First-principles data

HSE06 predicts that the La_Hf-Mg_Hf complex in polar orthorhombic hafnium(IV) oxide (Pca2_1, no. 29) (remark: the host may rearrange around Mg_Hf(0)) has a binding energy (positive if they attract) (between neutral defects) of 1.23 eV.
HSE06 gives the (010) surface plane of C20H24N2O14Rb2 (P-1, no. 2) (H-terminated, with 2 H beneath, from the bulk band edges) an ionization potential of 6.61 eV.
HSE06 gives VF4 (vanadium(IV) fluoride) (Pmna, no. 53) a theoretical layer band gap of 4.04 eV.
r2SCAN with HSE06 band edges predicts that Eu on Sb's site in CuNiSbS3 (P212121) (in the growth that favours it most) has a formation energy with Fermi level in mid gap of 1.00 eV.
r2SCAN predicts that the (100) surface plane of Mo3Co2N (P4_132, no. 213) (Mo-terminated, with Co beneath) has a tensile surface stress averaged over directions of 1.4 N/m.
HSE06 gives N migration by the interstitial mechanism in In2O3 (Ia-3) (bixbyite, charge +3) a migration barrier (in all three dimensions) of 1.04 eV.
r2SCAN+U gives the (100) surface of Rb2CrF5 (Pnma) (ending in Rb (out of RbCr) over 2 F, F, Cr (out of RbCr), Rb2F4 and RbCr) a filled surface states above valence top of 0.65 eV and a tensile surface stress averaged over directions of 0.1 N/m.
r2SCAN with HSE06 band edges predicts that Ti on Ga's site in wurtzite GaN (P63mc) (remark: further charges may be stable) has a transition level above valence band (+1/0) of 2.91 eV and a transition level below conduction band (+1/0) of 0.29 eV.
r2SCAN with HSE06 band edges predicts that Si vacancy in bridgmanite (MgSiO3) (Pnma) has a transition level above valence band (-3/-4) of 3.05 eV and a transition level below conduction band (-3/-4) of 4.88 eV.
HSE06 predicts that F on O's site next to Ti on Hf's site in HfSiO4 (I41/amd) has a binding energy (positive if they attract) (F_O(+1) + Ti_Hf(0) → F_O–Ti_Hf(+1)) of 0.30 eV, a binding energy (positive if they attract) (F_O(+1) + Ti_Hf(-1) → F_O–Ti_Hf(0)) of 0.84 eV and a binding energy (positive if they attract) (F_O(0) + Ti_Hf(-1) → F_O–Ti_Hf(-1)) of 1.23 eV.
r2SCAN gives Pd at infinite dilution in L12 Fe3Ge (remark: it replaces Fe) a heat of solution at saturation of 0.88 eV and a change of volume of 4.7 Å³ per solute atom.
r2SCAN with HSE06 band edges gives O vacancy in TiAs2O7 (C2/c) (site 8f at 0.24 0.01 0.92) (remark: further charges may be stable) a transition level above valence band (+2/0) of 2.22 eV and a transition level below conduction band (+2/0) of 2.36 eV.
HSE06 predicts that the V_In-H_i complex in InGaZnO4 (indium gallium zinc oxide) (P2/m, no. 10) (ordered mixed crystal) has a binding energy (positive if they attract) (Fermi level at mid-gap) of 2.42 eV and a binding energy (positive if they attract) (Fermi level at the conduction band's bottom) of 2.42 eV.
r2SCAN gives the (100) surface plane of LaPdIn4 (Cmcm, no. 63) (LaPdIn4-terminated, with LaPdIn4 beneath) a tensile surface stress averaged over directions of 1.6 N/m.
r2SCAN gives the (10-11) surface plane of Ti2Ru3As2 (R3m, no. 160) (Ti-terminated, with Ru, As, Ru, Ti and Ru beneath, from the bulk band edges) an electron affinity of 2.60 eV.
r2SCAN with HSE06 band edges gives a Pr_Ca center in Ca2TiSnSi2O10 (P-1, no. 2) (remark: further charges may be stable; 4f levels left out) a transition level above valence band (+1/0) of 3.81 eV and a transition level below conduction band (+1/0) of 1.23 eV.